Calculated properties

[DFT-PBEsol] triclinic Al5GaN5As [P1]: reciprocal of the direction-averaged inverse hole effective mass = 0.726 m₀